Relaxed structures from a DFT study of PH3 adsorbed on bare Au(111)

They can include metastable forms and reference structures, such as a clean host or a free molecule. Learned potentials proposed many of the starting structures, and made any amorphous part.

A slab (Au64H3P), relaxed in r2SCAN+rVV10 with the first 32 atoms held:
68
Lattice="11.5975 0 0 -5.7987 10.0437 0 0 0 24" pbc="T T F"
Au 0 1.674 5
Au 2.899 1.674 5
Au 5.799 1.674 5
Au 8.698 1.674 5
Au -1.45 4.185 5
Au 1.45 4.185 5
Au 4.349 4.185 5
Au 7.248 4.185 5
Au -2.899 6.696 5
Au 0 6.696 5
Au 2.899 6.696 5
Au 5.799 6.696 5
Au -4.349 9.207 5
Au -1.45 9.207 5
Au 1.45 9.207 5
Au 4.349 9.207 5
Au 1.45 0.837 7.367
Au 4.349 0.837 7.367
Au 7.248 0.837 7.367
Au 10.148 0.837 7.367
Au 0 3.348 7.367
Au 2.899 3.348 7.367
Au 5.799 3.348 7.367
Au 8.698 3.348 7.367
Au -1.45 5.859 7.367
Au 1.45 5.859 7.367
Au 4.349 5.859 7.367
Au 7.248 5.859 7.367
Au -2.899 8.37 7.367
Au 0 8.37 7.367
Au 2.899 8.37 7.367
Au 5.799 8.37 7.367
Au 2.845 0.036 9.703
Au 11.544 0.036 9.704
Au 1.394 2.543 9.716
Au 4.291 2.54 9.703
Au 7.195 2.543 9.712
Au 10.098 2.542 9.705
Au -0.052 5.051 9.706
Au 2.841 5.051 9.704
Au 5.743 5.054 9.716
Au 8.644 5.054 9.718
Au -1.504 7.563 9.712
Au 4.293 7.566 9.712
Au 7.194 7.565 9.716
Au 5.762 0.021 9.758
Au 8.622 0.024 9.757
Au 1.391 7.587 9.757
Au -0.073 1.725 12.105
Au 2.815 1.723 12.1
Au 5.701 1.77 12.08
Au 8.64 1.768 12.082
Au -1.528 4.232 12.109
Au 1.37 4.223 12.105
Au 4.266 4.23 12.109
Au 7.167 4.246 12.11
Au -2.992 6.737 12.11
Au -0.109 6.702 12.084
Au 2.848 6.7 12.08
Au 5.727 6.738 12.109
Au -1.581 9.244 12.08
Au -4.429 9.257 12.109
Au 4.32 9.251 12.081
Au 1.367 9.254 12.189
P 1.385 9.251 14.536
H 7.242 0.446 15.205
H 2.436 8.583 15.195
H 0.289 8.676 15.209

A slab (Au64H3P), relaxed in rev-vdW-DF2 with the first 32 atoms held:
68
Lattice="11.688 0 0 -5.844 10.1221 0 0 0 24.1872" pbc="T T F"
Au 0 1.687 5.039
Au 2.922 1.687 5.039
Au 5.844 1.687 5.039
Au 8.766 1.687 5.039
Au -1.461 4.218 5.039
Au 1.461 4.218 5.039
Au 4.383 4.218 5.039
Au 7.305 4.218 5.039
Au -2.922 6.748 5.039
Au 0 6.748 5.039
Au 2.922 6.748 5.039
Au 5.844 6.748 5.039
Au -4.383 9.279 5.039
Au -1.461 9.279 5.039
Au 1.461 9.279 5.039
Au 4.383 9.279 5.039
Au 1.461 0.844 7.424
Au 4.383 0.844 7.424
Au 7.304 0.844 7.424
Au 10.227 0.844 7.424
Au 0 3.374 7.424
Au 2.922 3.374 7.424
Au 5.844 3.374 7.424
Au 8.766 3.374 7.424
Au -1.461 5.905 7.424
Au 1.461 5.905 7.424
Au 4.383 5.905 7.424
Au 7.304 5.905 7.424
Au -2.922 8.435 7.424
Au 0 8.435 7.424
Au 2.922 8.435 7.424
Au 5.844 8.435 7.424
Au 2.867 0.036 9.778
Au 5.808 0.021 9.832
Au 8.69 0.023 9.831
Au 11.634 0.036 9.78
Au 1.405 2.562 9.792
Au 4.325 2.559 9.778
Au 7.252 2.562 9.787
Au 10.177 2.561 9.781
Au -0.051 5.089 9.781
Au 2.864 5.089 9.779
Au 5.788 5.092 9.792
Au 8.711 5.092 9.794
Au -1.515 7.621 9.787
Au 1.403 7.645 9.831
Au 4.327 7.624 9.787
Au 7.25 7.624 9.792
Au -0.073 1.736 12.198
Au 2.838 1.735 12.193
Au 5.748 1.779 12.172
Au 8.706 1.776 12.175
Au -1.54 4.262 12.201
Au 1.381 4.255 12.198
Au 4.301 4.261 12.2
Au 7.224 4.276 12.202
Au -3.014 6.788 12.202
Au -0.108 6.753 12.174
Au 2.87 6.753 12.171
Au 5.772 6.789 12.201
Au -4.464 9.327 12.2
Au -1.59 9.315 12.17
Au 4.351 9.321 12.172
Au 1.379 9.325 12.288
P 1.38 9.309 14.664
H 7.259 0.429 15.348
H 2.441 8.649 15.335
H 0.281 8.712 15.335

A slab (Au64H3P), relaxed in vdW-DF2 with the first 32 atoms held:
68
Lattice="12.3119 0 0 -6.1559 10.6624 0 0 0 25.4784" pbc="T T F"
Au 0 1.777 5.308
Au 3.078 1.777 5.308
Au 6.156 1.777 5.308
Au 9.234 1.777 5.308
Au -1.539 4.443 5.308
Au 1.539 4.443 5.308
Au 4.617 4.443 5.308
Au 7.694 4.443 5.308
Au -3.078 7.109 5.308
Au 0 7.109 5.308
Au 3.078 7.109 5.308
Au 6.156 7.109 5.308
Au -4.617 9.774 5.308
Au -1.539 9.774 5.308
Au 1.539 9.774 5.308
Au 4.617 9.774 5.308
Au 1.539 0.889 7.821
Au 4.617 0.889 7.821
Au 7.694 0.889 7.821
Au 10.773 0.889 7.821
Au 0 3.554 7.821
Au 3.078 3.554 7.821
Au 6.156 3.554 7.821
Au 9.234 3.554 7.821
Au -1.539 6.22 7.821
Au 1.539 6.22 7.821
Au 4.617 6.22 7.821
Au 7.694 6.22 7.821
Au -3.078 8.886 7.821
Au 0 8.886 7.821
Au 3.078 8.886 7.821
Au 6.156 8.886 7.821
Au 3.012 0.045 10.284
Au 12.258 0.041 10.288
Au 1.479 2.699 10.325
Au 4.546 2.697 10.285
Au 7.636 2.702 10.29
Au 10.728 2.692 10.29
Au -0.045 5.357 10.292
Au 3.016 5.354 10.286
Au 6.093 5.367 10.313
Au 9.177 5.363 10.315
Au -1.6 8.027 10.29
Au 4.558 8.031 10.29
Au 7.632 8.032 10.313
Au 6.116 0.022 10.401
Au 9.143 0.021 10.406
Au 1.474 8.064 10.406
Au 6.04 1.937 12.819
Au 9.169 1.944 12.818
Au -0.173 7.085 12.824
Au 3.074 7.068 12.815
Au -1.743 9.792 12.812
Au 4.644 9.795 12.822
Au -0.079 1.827 12.883
Au 2.988 1.826 12.89
Au -1.61 4.486 12.873
Au 1.455 4.482 12.883
Au 4.512 4.48 12.912
Au 7.596 4.534 12.886
Au -3.207 7.145 12.885
Au 6.096 7.141 12.9
Au -4.708 9.843 12.913
Au 1.466 9.818 12.927
P 1.441 9.827 15.391
H 1.664 8.608 16.067
H 0.264 10.242 16.05
H 2.379 10.638 16.066

A slab (Au64H3P), relaxed in RPBE with the first 32 atoms held:
68
Lattice="11.8724 0 0 -5.9362 10.2818 0 0 0 24.5688" pbc="T T F"
Au 0 1.714 5.119
Au 2.968 1.714 5.119
Au 5.936 1.714 5.119
Au 8.904 1.714 5.119
Au -1.484 4.284 5.119
Au 1.484 4.284 5.119
Au 4.452 4.284 5.119
Au 7.42 4.284 5.119
Au -2.968 6.855 5.119
Au 0 6.855 5.119
Au 2.968 6.855 5.119
Au 5.936 6.855 5.119
Au -4.452 9.425 5.119
Au -1.484 9.425 5.119
Au 1.484 9.425 5.119
Au 4.452 9.425 5.119
Au 1.484 0.857 7.542
Au 4.452 0.857 7.542
Au 7.42 0.857 7.542
Au 10.389 0.857 7.542
Au 0 3.427 7.542
Au 2.968 3.427 7.542
Au 5.936 3.427 7.542
Au 8.904 3.427 7.542
Au -1.484 5.998 7.542
Au 1.484 5.998 7.542
Au 4.452 5.998 7.542
Au 7.42 5.998 7.542
Au -2.968 8.568 7.542
Au 0 8.568 7.542
Au 2.968 8.568 7.542
Au 5.936 8.568 7.542
Au 2.912 0.039 9.925
Au 11.815 0.038 9.926
Au 1.425 2.604 9.941
Au 4.39 2.6 9.925
Au 7.365 2.603 9.935
Au 10.336 2.6 9.928
Au -0.052 5.171 9.928
Au 2.906 5.172 9.926
Au 5.877 5.174 9.941
Au 8.847 5.174 9.942
Au -1.54 7.743 9.935
Au 4.392 7.746 9.935
Au 7.362 7.746 9.94
Au 5.904 0.019 10.002
Au 8.816 0.021 10
Au 1.421 7.777 10
Au -0.074 1.766 12.388
Au 2.879 1.765 12.384
Au 5.832 1.819 12.354
Au 8.845 1.815 12.359
Au -1.565 4.331 12.389
Au 1.401 4.322 12.388
Au 4.365 4.331 12.392
Au 7.336 4.349 12.392
Au -3.066 6.895 12.392
Au -0.117 6.855 12.358
Au 2.918 6.854 12.355
Au 5.863 6.897 12.391
Au -4.536 9.477 12.392
Au -1.627 9.462 12.355
Au 4.427 9.469 12.354
Au 1.397 9.475 12.541
P 1.408 9.469 14.949
H 7.335 0.427 15.642
H 0.341 8.836 15.64
H 2.492 8.857 15.633
